| crystal | space group | case | method | remark | substitution energy E_sub [eV] |
|---|---|---|---|---|---|
| ordered TaW0.5Mo0.5S4 | P3m1, trigonal | Sb(Ta) defect (site 1 of 2), 1 in 6 | rVV10 | - | 4.7 |
| LaCo2 | Fd-3m | Ni substituting for Co, 1 in 16 | r2SCAN | doubtful: it includes the strain energy of another functional's geometry | -0.3 |
| Li7AuN2 | Cmmm | Si substituting for N, 1 in 12 | SevenNet-0 (machine-learned potential) | - | 1.2 |
| NaAuO2 (sodium gold oxide) | Cmcm, orthorhombic | Co(Au) defect, 1 in 8 | PBEsol | - | -1.8 |
| Ti2TaAlC2 (titanium tantalum aluminum carbide) | P-3m1, trigonal | Si(C) defect (next to 3 Ta and 3 Ti), 1 in 16 | r2SCAN | - | 4.2 |
| cubic perovskite MoBaO3 | - | Cd(Mo) defect, 1 in 8 | r2SCAN+rVV10 | doubtful | 2.0 |
| Hf2Zr3TiN6 | C2/m | V substituting for Hf, 1 in 6 | PET-OMat-S (machine-learned potential) | - | 1.9 |
| LaRhC2 (lanthanum rhodium carbide) | P4_1, tetragonal | Ni(Rh) defect, 1 in 8 | optB86b-vdW | doubtful: it includes the strain energy of another functional's geometry | 0.1 |
| ordered Sn0.25Si0.75 | P3m1, trigonal | As(Si) defect (site 3 of 9), 1 in 27 | LDA | doubtful: it includes the strain energy of another functional's geometry | 0.1 |
| ScZr5N6 (scandium zirconium nitride) | C2/m, monoclinic | C(N) defect (site 1 of 2), 1 in 18 | SevenNet-l3i5 (machine-learned potential) | - | 1.6 |
| Si7C | Pm, monoclinic | Mg(Si) defect (site 2 of 7), 1 in 28 | HSE06 | doubtful: it includes the strain energy of another functional's geometry | 1.4 |
| BiSb2GaSe6 | - | Zn(Ga) defect in a sheet, 1 in 4 | MACE-MPA-0 (machine-learned potential) | - | 0.2 |
| D022 Pd3Ta | I4/mmm, tetragonal | Pt(Pd) defect (site 2 of 2), 1 in 27 | r2SCAN | - | -0.5 |
| Heusler GaMnCo2 | - | Nb(Ga) defect, 1 in 8 | r2SCAN+rVV10 | - | 0.1 |
| ordered ScCu2Ga1.5Al0.5 | P-4m2, tetragonal | Fe(Al) defect, 1 in 4 | MACE-MPA-0 (machine-learned potential) | - | 1.3 |
| BaCu3O4 (barium copper oxide) | Cmmm, orthorhombic | Se(Cu) defect (site 2 of 2), 1 in 12 | r2SCAN+rVV10 | - | 1.5 |
| Ti-V-Mo compound TiVMo6 | P4/mmm, tetragonal | W(V) defect, 1 in 4 | vdW-DF3-opt1 | doubtful: it includes the strain energy of another functional's geometry | 0.1 |
| Ba-Sn-Bi compound Ba2SnBi2 | Cc, monoclinic | Sr(Ba) defect (7-fold site), 1 in 12 | PBEsol | - | 0.2 |
| Sc4Ge2O | I4/mmm | Al substituting for Ge, 1 in 10 | HSE06 | doubtful: the cells may differ in a second way, such as a distortion that only some of them made, so their differences needn't come from the stated change | 1.3 |
| ordered MgZr0.5Ti0.5N2 | P2/m, monoclinic | Nb(Zr) defect, 1 in 4 | r2SCAN+SOC | doubtful: it includes the strain energy of another functional's geometry | 1.2 |
| MnCu6Ga | Amm2 | Au substituting for Cu (site 2 of 4), 1 in 24 | PBEsol | - | -0.1 |
| Nb-Ru compound Nb5Ru | C2/m, monoclinic | Mo(Nb) defect (site 1 of 3), 1 in 20 | PET-OMat-S (machine-learned potential) | - | 0.4 |
| Zr2TaWC4 (zirconium tantalum tungsten carbide) | P2/m, monoclinic | Mo(Ta) defect, 1 in 4 | mBEEF | doubtful: it includes the strain energy of another functional's geometry | 1.5 |
| RbCdCO3F | P-6c2 | Na substituting for Rb, 1 in 6 | OFR2 | doubtful: it includes the strain energy of another functional's geometry | 0.7 |
| Pd2MnTe4 (palladium manganese telluride) | I4_1/amd, tetragonal | Se(Te) defect, 1 in 16 | MACE-MPA-0 (machine-learned potential) | - | -0.1 |
| Ba2Nb5O9 | P4/mmm | K substituting for Ba, 1 in 4 | r2SCAN | doubtful: two programs disagree under PBEsol | 1.7 |
| ZnSiO3 ilmenite | - | Ge(Zn) defect, 1 in 8 | r2SCAN | - | 2.9 |
| Sc2MgCSb | P2/m, monoclinic | Cl(C) defect, 1 in 6 | HSE06 | doubtful: it includes the strain energy of another functional's geometry | 1.9 |
| CsLiMnTe2 (cesium lithium manganese telluride) | I-4m2, tetragonal | Ga(Mn) defect, 1 in 5 | PET-OMat-S (machine-learned potential) | not the ground state | 0.1 |
| Mg-Zn-Al compound Mg6ZnAl | C2/m, monoclinic | Ga(Zn) defect, 1 in 4 | optB88-vdW | doubtful: it includes the strain energy of another functional's geometry | -0.1 |
| KAuBr6 (potassium gold bromide) | P-1, triclinic | Ba(K) defect, 1 in 4 | PBEsol | - | -2.4 |
| Zr4SnSe5Te5 | P3m1 | As substituting for Te (site 5 of 5), 1 in 15 | PET-OMAD-S (machine-learned potential) | doubtful: it includes the strain energy of another functional's geometry | 1.1 |